Calculated properties

| crystal | case | method | remark | E_rxn (separated products vs. separated reactants) [eV] |
|---|---|---|---|---|
| H-terminated Si0.75Ge0.25(001)-(2×1), pseudomorphically strained to Si (−1.0%) | reaction BH3(g) + H* → BH2* + H2(g) (exchange with a surface group; the two bonds swap partners) at a surface Si atom, slab model with a 2.36 nm² lateral cell | HSE06-D3(BJ)//r²SCAN+rVV10 | not checked against measurements; one random arrangement of the alloy; other bonds change too | -0.15 |